At the DFT (PBE) level, Ag1 Bi1 In1 Ni3 (space group No. 156) (remark: doubtful: it includes the strain energy of another functional's geometry) shows an enthalpy of formation of 0.12 eV per atom.